Crystal	Symmetry	System	Theory	Remark	Result
NiNbP2	Pnma, orthorhombic	r2SCAN structure, axes b < a < c	r²SCAN + Boltzmann transport with a constant relaxation time	this method missed its lab check on Hall coefficients for a constant mean free path	ordinary low-field Hall coefficient RH for B ∥ a at 295 K (negative for electrons) 12.5 ×10⁻¹⁰ m³/C; ordinary Hall effect (OHE) coefficient in a weak b-axis magnetic field at 295 K (negative for electrons) 2.18 ×10⁻¹⁰ m³/C; RH (ordinary, B → 0, B ∥ c, T = 295 K, negative if electron-like) 1.06 ×10⁻¹⁰ m³/C; orientationally averaged weak-field ordinary Hall coefficient at 295 K 5.24 ×10⁻¹⁰ m³/C
CH3NC adsorbed on Sc/Si-terminated ScSi(010) (axes c < a < b)	-	-	optB88-vdW//rev-vdW-DF2	the same calculation in rev-vdW-DF2 missed its lab check	formation energy w.r.t. CH4(g) + NH3(g) + H2(g) 2.03 eV
O-terminated TiN(111) (1 ML of O on the sites of the next N layer, with H on one third of the O atoms)	-	surface N atom (bonded to 6 Ti; 2.3 Å below the surface's top heavy atom; one of 12 alike)	r²SCAN+rVV10	an idealized termination	distance from N to its nearest bonded Ti neighbour 2.03 Å; largest bond length d(N–Ti) 2.13 Å
bixbyite indium(III) oxide	-	hafnium substitutional on indium (Hf_{In}), C2-symmetric In site, charge +1, no free-carrier scattering, 1e20 defects/cm³	PBEsol (partly with r²SCAN force constants) + T-matrix and Boltzmann transport	the same calculation in r2SCAN missed its lab check on dopants that give free carriers; the defect's scattering is probably a little low	κ_lat at 300 K with the defect modeled as a pure force-constant perturbation 12.5 W/(m K)
gaseous Fe(PF3)3	-	name: tris(trifluorophosphine)iron	ωB97M-V//ωB97X-D3(BJ)	-	spin degeneracy of the electronic ground state 3
Tc–Sb pair (neutral atoms, isolated)	-	lowest electronic state found, head-on collision, by centre-of-mass energy	scalar-relativistic r²SCAN	not checked against measurements; r2SCAN's free Tc atom has a configuration that isn't the lowest in CCSD(T)	r_min(E = 1 eV) 1.980 Å; r_min(E = 3 eV) 1.895 Å; r_min(E = 10 eV) 1.725 Å; r_min(E = 30 eV) 1.507 Å; r_min(E = 100 eV) 1.221 Å
hydrogen interstitial (H_i) in amorphous In-Zn oxide with In:Zn = 2:1	-	charge +1, as a hydroxyl whose O is bonded to In at 2.16 Å, In at 2.17 Å, In at 2.33 Å, with the next O 1.83 Å from H	DFT-r2SCAN	a learned potential made the glass; this method's wavenumbers just missed their lab check	harmonic vibrational frequency of the O-H stretch 3256 cm⁻¹; r(O–H) 0.990 Å; Bader atomic charge of H 0.62 e
ditungsten boride	I4/mcm, tetragonal	-	rev-vdW-DF2	-	highest phonon wavenumber, LO-TO splitting not included 567 cm⁻¹; zero-point vibrational energy (ZPVE) 0.049 eV per atom; vibrational contribution to the molar entropy at 298 K, per mole of formula units 78.0 J/(mol K)